DFT results

Within r2SCAN, Ba2 O6 Ru1 Zr1 [Fm$\bar{3}$m, cubic] is found to have an a of 8.195 angstrom.

Within r2SCAN, antimony on the tin site (site 5 of 5) in ordered Si$_{0.5}$Sn$_{0.5}$ [Cm, monoclinic] (1 out of 15) is found to have an a of 7.426 angstrom, a b-axis lattice constant of 4.268 angstrom, a cell parameter along the c axis of 17.41 angstrom, an average nearest-neighbor distance at the 4-coordinate dopant site of 2.714 angstrom and an atomic volume change ΔΩ/Ω$_{0}$ of 0.534 %.

Within r2SCAN, IrNiSi [P4/nmm] is found to have an a of 3.512 angstrom and a cell parameter along the c axis of 5.980 angstrom.

Within r2SCAN, Zn substituting for Pd in Rh7Pd [Fm-3m] (1 in 4) is found to have an a of 7.628 angstrom, an average nearest-neighbor distance at the 12-coordinate dopant site of 2.678 angstrom and an atomic volume change ΔΩ/Ω$_{0}$ of -0.293 %.

Within r2SCAN, tin on the bismuth site in Au1 Bi1 K1 Rb1 [Ama2, orthorhombic] (1 out of 8) is found to have an a of 6.974 angstrom, a b-axis lattice constant of 7.935 angstrom, a cell parameter along the c axis of 10.96 angstrom, an average nearest-neighbor distance at the 2-coordinate dopant site of 2.657 angstrom and an atomic volume change ΔΩ/Ω$_{0}$ of 0.018 %.

As1 Sb1 Se2 Y4 [P2/m, monoclinic] was studied in r2SCAN, where its a equals 7.194 angstrom, its b-axis lattice constant equals 4.169 angstrom and its cell parameter along the c axis equals 7.259 angstrom.

Gold on the tin site in fluorite-type PtSn$_{2}$ (1 out of 16) was studied in r2SCAN, where its a equals 6.453 angstrom, its average nearest-neighbor distance at the 4-coordinate dopant site equals 2.892 angstrom and its atomic volume change ΔΩ/Ω$_{0}$ equals -1.467 %.

Vanadium on the tungsten site in D019 WIr$_{3}$ (1 out of 6) was studied in PBEsol, where its a equals 5.475 angstrom, its cell parameter along the c axis equals 4.372 angstrom, its average nearest-neighbor distance at the 12-coordinate dopant site equals 2.709 angstrom and its atomic volume change ΔΩ/Ω$_{0}$ equals -0.738 %.

Within r2SCAN, Si substituting for C (site 2 of 2) in TiMoC2 [R3m] (7.14% Si) is found to have an a of 3.053 angstrom, a cell parameter along the c axis of 15.88 angstrom, an average nearest-neighbor distance at the 6-coordinate dopant site of 2.318 angstrom and an atomic volume change ΔΩ/Ω$_{0}$ of 4.056 %.

Platinum on the iron site in Co2 Fe1 Ga1 [Fm$\bar{3}$m, cubic] (1 out of 8) was studied in PBEsol, where its a equals 5.665 angstrom, its average nearest-neighbor distance at the 8-coordinate dopant site equals 2.503 angstrom and its atomic volume change ΔΩ/Ω$_{0}$ equals 1.508 %.

Si substituting for Al (site 5 of 5) in TiNiAl5 [R3m] (1 in 20) was studied in r2SCAN, where its a equals 2.844 angstrom, its cell parameter along the c axis equals 44.97 angstrom, its average nearest-neighbor distance at the 12-coordinate dopant site equals 2.796 angstrom and its atomic volume change ΔΩ/Ω$_{0}$ equals -0.728 %.

Within r2SCAN, Ga1 Rh1 V2 [I4/mmm, tetragonal] is found to have an a of 4.128 angstrom, a cell parameter along the c axis of 12.59 angstrom, a density ρ of 8.499 g/cm^3, an avg. NN distance r$_{NN}$ of 2.553 angstrom and a shortest interatomic distance of 2.552 angstrom.